compound & theory & remark & activation barrier from the adsorbed reactant [eV] \\
\hline
reaction Ta(N(CH3)2)3(NH2)* → Ta(N(CH3)2)3* + NH2* on N-terminated ε-TaN(10-11) & r²SCAN+rVV10//rev-vdW-DF2 & the same calculation in rev-vdW-DF2 missed its lab check; a much lower path may exist & 1.44 \\